First-principles data

GGA-PBEsol predicts that Li2PtSn [F-43m, no. 216] has a magnetic moment per atom of 0.00 μB per atom. r²SCAN predicts that Ba2ThMn2Sb4 [C2/m, no. 12] has a crystallographic density Dx of 6.22 g cm⁻³, an energy relative to competing phases of 19 meV per atom and a crystal binding energy relative to isolated atoms of 3.93 eV/atom. GGA-PBEsol gives LaCd2Al2 [I4/mmm] a ρ(300 K) for 8 nm × 8 nm wire of 42.9 uOhm cm. harmonic phonons (r²SCAN+U, with PBE+U's Born charges) predicts that CoMnF4 [P4/mmm] has a lowest ω_opt(Γ) (r2SCAN+U, < 0 if imaginary) of 18 cm-1, a r2SCAN+U maximum zone-center phonon frequency without the nonanalytic correction of 454 cm-1, a minimum phonon frequency over cell-doubling q-points calculated with r2SCAN+U (negative values indicate imaginary modes) of -117 cm-1, an imaginary soft-mode frequency from r2SCAN with a Hubbard U correction (most negative value, 0 if none) of -117 cm-1 and a phonon ω_max (r2SCAN+U) of 462 cm-1. r²SCAN+rVV10 gives SnBrF [Pnma, no. 62] a computed bandgap energy of 2.98 eV. the Bethe-Salpeter equation (on r²SCAN's bands) predicts that KTlCl2 [P4/mmm, no. 123] has a BSE binding energy of the lowest singlet exciton of 0.360 eV, an energy of the first bright exciton relative to the lowest singlet exciton of 0.000 meV, a total oscillator strength density of the lowest-lying bright exciton of 1.27 per nm³ and an oscillator strength of the first bright exciton along its strongest polarization direction of 1.9 per nm³. HSE06 predicts that InGeSbO6 [P312, no. 149] has a computed minimum vertical gap between the valence and conduction bands of 3.65 eV. r²SCAN predicts that LiTbRh2P2 [P-3m1, no. 164] has a volume per atom of 15.1 Å^3/atom. r²SCAN gives Sc2ON [R-3m, no. 166] a volume per atom of 11.2 Å^3/atom. r²SCAN+rVV10 with independent particles and HSE06's gap predicts that Si2P4O3F2 [P-1] has an electronic contribution to the relative permittivity at the independent-particle level of 5.49, a spread in the absorption edge across light polarizations of 1.48 eV, a theoretical maximum solar cell efficiency for a film 500 nm thick of 31.0 % and an absorption coefficient at 589 nm of 3.19 per μm. r²SCAN+rVV10 gives BiMnS2Br [C2/m, no. 12] a crystallographic density Dx of 5.85 g cm⁻³, an energy relative to competing phases of -16 meV per atom and a crystal binding energy relative to isolated atoms of 3.58 eV/atom. HSE06, of the electrons alone, at long wavelengths gives Pb2(BO3)F [Cm, no. 8] an index of refraction (n) of 1.818 and a birefringence magnitude of 0.188. r²SCAN, for one domain at 0 K predicts that La3InO6 [Cmc21, no. 36] has an abs(d33) of 1.2 pC/N. r²SCAN+D4 gives SbOF [P21/m, no. 11] a crystallographic density Dx of 5.03 g cm⁻³ and an energy relative to competing phases of 19 meV per atom. r²SCAN predicts that Ba9V2O8(PO4)4 [P-3m1] has a clamped-ion permittivity ε∞ computed with the r2SCAN functional of 3.31. HSE06 with spin-orbit coupling gives TlGe3TeI5 [P3m1, no. 156] a fraction of the CBM spin texture along a single axis (HSE06) of 50 %, a HSE06 spin-splitting energy ΔE at the CBM of 10 meV, a HSE06+SOC band gap of 0.70 eV, a proportion of spin along one axis at the top of the valence band (HSE06 functional) of 50 %, a VBM spin splitting (HSE06) of 169 meV and a HSE06 conduction-band-edge Rashba constant of 0.36 eV Å. r²SCAN gives LiLaSnSi [Cmcm] a crystallographic density Dx of 5.45 g cm⁻³, an energy relative to competing phases of 9 meV per atom, a crystal binding energy relative to isolated atoms of 4.04 eV/atom and a density of states at the Fermi level of 0.21 per eV per atom. r²SCAN predicts that NaB5C [I4/mmm, no. 139] (remark: without LO-TO splitting) has a top zone-centre optical mode of 1361 cm-1. HSE06 gives Ba(BH4)Br [R3m] a computed minimum vertical gap between the valence and conduction bands of 6.35 eV. GGA-PBEsol gives BaCoRuSb2 [I-4m2, no. 119] a phonon-limited resistivity along the most conductive direction at 300 K of 47.00 uOhm cm, a ratio of the resistivity along the least conductive direction to that along the most conductive of 1.20, a phonon-limited electrical resistivity at 77 K from the Ziman formula of 10.13 uOhm cm, a temperature coefficient of resistivity (TCR) due to electron-phonon scattering at 300 K of 0.35 % per K, a Drude transport lifetime τtr at T = 300 K of 11.0 fs and a plasma frequency (PBEsol) of 2.99 eV. In experiments on ZnSnP2 (I-42d), the band gap is 1.45 eV (298 K) and the band gap is 1.66 eV. HSE06 predicts that chalcopyrite ZnSnP2 has a computed minimum vertical gap between the valence and conduction bands of 1.68 eV and a bandgap calculated with spin–orbit coupling (SOC) of 1.65 eV. r²SCAN+rVV10 predicts that PbC4O4 [I4/mcm] has a crystallographic density Dx of 4.74 g cm⁻³, an energy relative to competing phases of 340 meV per atom and a crystal binding energy relative to isolated atoms of 5.78 eV/atom. r²SCAN+rVV10 gives NiAs-type TiTe [P63/mmc, no. 194] (non-spin-polarized) a heat of formation of -0.71 eV/atom. r²SCAN, on the structure from r²SCAN, of the electrons alone gives osarsite (OsAsS) [P21/c] a refractive index from the r2SCAN meta-GGA of 3.976 and a r2SCAN birefringence of 0.194.